Calculated properties

PBE0 gives the complex formed by Zn at the Al position and Zn at the Al position (ZnAl–ZnAl) in alpha-Al₂O₃ a (+2/+1) thermodynamic transition level above the valence band edge of 0.61 eV, a (+1/0) thermodynamic transition level above the valence band edge of 0.89 eV, a (0/-1) thermodynamic transition level above the valence band edge of 1.39 eV and a (-1/-2) thermodynamic transition level above the valence band edge of 2.09 eV.

r2SCAN+rVV10 with HSE06 band edges gives a S vacancy defect (VS) in tetragonal Ba₂GeSb₄S₁₀ (P4₂/mbc, no. 135) (16i site at (0.02, 0.32, 0.13)) (remark: further charges may be stable) a (+2/0) thermodynamic transition level above the valence band edge of 0.61 eV and a (+2/0) thermodynamic transition level below the conduction band edge of 1.25 eV.

r2SCAN+rVV10 with HSE06 band edges gives Zn on Te's site in Zn3BeTe4 (I-42m) a (-1/-2) thermodynamic transition level above the valence band edge of 1.77 eV and a (-1/-2) thermodynamic transition level below the conduction band edge of 1.02 eV.

DD-RSH-CAM predicts that Mg at the Lu position (MgLu) in monoclinic LuNbO₄ (P2/c, no. 13) (remark: further charges may be stable) has a (+3/-1) thermodynamic transition level above the valence band edge of 1.47 eV and a (+3/-1) thermodynamic transition level below the conduction band edge of 4.55 eV.

HSE gives N at the O position (NO) in trigonal CsTa₃O₆(SeO₃)₂ (P3̄m1, no. 164) (6i site at (0.49, 0.51, 0.82)) (remark: further charges may be stable) a (+3/-1) thermodynamic transition level above the valence band edge of 1.94 eV and a (+3/-1) thermodynamic transition level below the conduction band edge of 2.21 eV.

HSE gives interstitial Pt (Ptᵢ) in 3C-SiC (remark: further charges may be stable) a (+2/+1) thermodynamic transition level above the valence band edge of 0.84 eV, a (+2/+1) thermodynamic transition level below the conduction band edge of 1.39 eV, a (+1/0) thermodynamic transition level above the valence band edge of 1.20 eV and a (+1/0) thermodynamic transition level below the conduction band edge of 1.03 eV.

HSE predicts that O on F's site in SrMgSbF (P4/nmm) has a (0/-1) thermodynamic transition level above the valence band edge of 0.03 eV and a (0/-1) thermodynamic transition level below the conduction band edge of 1.65 eV.

HSE predicts that the complex formed by a substitutional N impurity and a substitutional B impurity (NGe–BGe) in diamond-cubic Ge (Fd3̄m, no. 227) has a (0/-1) thermodynamic transition level above the valence band edge of 0.59 eV, a (0/-1) thermodynamic transition level below the conduction band edge of 0.16 eV, a (-1/-3) thermodynamic transition level above the valence band edge of 0.68 eV, a (-1/-3) thermodynamic transition level below the conduction band edge of 0.07 eV, a (-3/-4) thermodynamic transition level above the valence band edge of 0.72 eV and a (-3/-4) thermodynamic transition level below the conduction band edge of 0.03 eV.

r²SCAN gives the complex formed by Ti at the Hf position and Si at the Hf position (TiHf–SiHf) in monoclinic HfO₂ (P2₁/c, no. 14) (remark: some electrons of Si_Hf–Ti_Hf(-3) may be the host's own) a (-2/-3) thermodynamic transition level above the valence band edge of 4.44 eV.

r2SCAN with HSE06 band edges predicts that a Mg-on-W antisite (MgW) in monoclinic Ca₂MgWO₆ (P2₁/c, no. 14) (remark: further charges may be stable) has a (0/-1) thermodynamic transition level above the valence band edge of 1.56 eV, a (0/-1) thermodynamic transition level below the conduction band edge of 3.29 eV, a (-1/-2) thermodynamic transition level above the valence band edge of 2.06 eV, a (-1/-2) thermodynamic transition level below the conduction band edge of 2.79 eV, a (-3/-4) thermodynamic transition level above the valence band edge of 2.98 eV and a (-3/-4) thermodynamic transition level below the conduction band edge of 1.86 eV.

HSE gives an O vacancy defect (VO) in orthorhombic SrCaTi₂O₆ (Pmc2₁, no. 26) (on the 2b lattice site at 0.5, 0.32, 0.49) (remark: further charges may be stable) a (+2/+1) thermodynamic transition level above the valence band edge of 3.88 eV, a (+2/+1) thermodynamic transition level below the conduction band edge of 0.00 eV, a (+1/0) thermodynamic transition level above the valence band edge of 3.88 eV and a (+1/0) thermodynamic transition level below the conduction band edge of 0.00 eV.

r2SCAN with HSE06 band edges gives a Zn-on-Ag antisite (ZnAg) in kesterite Ag₂ZnSnS₄ (2a site at (0, 0, 0)) a (+1/0) thermodynamic transition level above the valence band edge of 1.61 eV and a (+1/0) thermodynamic transition level below the conduction band edge of 0.03 eV.

r2SCAN with HSE06 band edges gives N on O's site in CaGe2O5 (P-1) (site 2i at 0.38 0.23 0.07) a (+3/+2) thermodynamic transition level above the valence band edge of 0.61 eV, a (+3/+2) thermodynamic transition level below the conduction band edge of 4.02 eV, a (0/-1) thermodynamic transition level above the valence band edge of 2.02 eV and a (0/-1) thermodynamic transition level below the conduction band edge of 2.61 eV.

DD-RSH-CAM gives F at the S position (FS) in β-GaS (P6₃/mmc, no. 194) a (+1/0) thermodynamic transition level above the valence band edge of 1.48 eV, a (+1/0) thermodynamic transition level below the conduction band edge of 1.21 eV, a (0/-1) thermodynamic transition level above the valence band edge of 1.73 eV and a (0/-1) thermodynamic transition level below the conduction band edge of 0.96 eV.

r2SCAN with HSE06 band edges gives a native O interstitial (Oᵢ) in triclinic Bi₃TaO₇ (P1̄, no. 2) (remark: further charges may be stable) a (0/-2) thermodynamic transition level above the valence band edge of 1.03 eV and a (0/-2) thermodynamic transition level below the conduction band edge of 2.69 eV.

HSE predicts that interstitial H in Rb2CuTaSe4 (Fddd) has a (+1/-1) thermodynamic transition level above the valence band edge of 1.50 eV and a (+1/-1) thermodynamic transition level below the conduction band edge of 1.41 eV.

DD-RSH-CAM gives C at the N position (CN) in tetragonal ThNBr (P4/nmm, no. 129) (remark: further charges may be stable) a (+3/-1) thermodynamic transition level above the valence band edge of 1.91 eV and a (+3/-1) thermodynamic transition level below the conduction band edge of 2.24 eV.

HSE gives F at the O position (FO) in orthorhombic MgCd₂ZnO₄ (Imma, no. 74) (Wyckoff position 8h (0, 0.02, 0.26)) (remark: further charges may be stable) a (+1/0) thermodynamic transition level above the valence band edge of 1.92 eV and a (+1/0) thermodynamic transition level below the conduction band edge of 0.00 eV.

DD-RSH-CAM gives Ni at the Ta position (NiTa) in orthorhombic Ta₃N₅ (site (0, 0.13, 0.56), multiplicity 8, Wyckoff letter f) a (-2/-3) thermodynamic transition level above the valence band edge of 0.90 eV and a (-2/-3) thermodynamic transition level below the conduction band edge of 1.45 eV.

r2SCAN with HSE06 band edges gives a native Ba interstitial (Baᵢ) in cubic BaSr₃F₈ (Pm3̄m, no. 221) a (+2/+1) thermodynamic transition level above the valence band edge of 7.17 eV and a (+2/+1) thermodynamic transition level below the conduction band edge of 1.45 eV.

r2SCAN+rVV10 with HSE06 band edges gives an Ag vacancy defect (VAg) in monoclinic Ag₂HgGeTe₂S₂ (C2, no. 5) a (0/-1) thermodynamic transition level above the valence band edge of 0.04 eV and a (0/-1) thermodynamic transition level below the conduction band edge of 0.82 eV.

r2SCAN+rVV10 with HSE06 band edges predicts that a Sm-on-Cs antisite (SmCs) in orthorhombic CsSmSiS₄ (P2₁2₁2₁, no. 19) (remark: 4f levels left out) has a (+2/+1) thermodynamic transition level above the valence band edge of 2.42 eV, a (+2/+1) thermodynamic transition level below the conduction band edge of 1.40 eV, a (+1/0) thermodynamic transition level above the valence band edge of 2.84 eV and a (+1/0) thermodynamic transition level below the conduction band edge of 0.98 eV.

r2SCAN+rVV10 with HSE06 band edges predicts that Ga on Ge's site in MgGeTe2 (R-3m) (remark: further charges may be stable) has a (+1/-1) thermodynamic transition level above the valence band edge of 0.30 eV and a (+1/-1) thermodynamic transition level below the conduction band edge of 0.33 eV.

HSE predicts that Li at the Mg position (LiMg) in tetragonal Ag₂MgGeO₄ (I4̄, no. 82) (remark: further charges may be stable) has a (0/-1) thermodynamic transition level above the valence band edge of 0.62 eV and a (0/-1) thermodynamic transition level below the conduction band edge of 1.36 eV.